Simulation summary

Compound & Space group & Case & Functional & E$_{strain}$ [meV atom⁻¹] & Average in-plane stress (σ$_{xx}$ + σ$_{yy}$)/2 (tensile > 0) [GPa] \\
\hline
Ga$_{2}$Fe$_{6}$C & P4/mmm, tetragonal & -3.6% biaxial (100) strain at constant perpendicular cell length & PET-OMat-S (machine-learned potential) & 35.74 & -12.57 \\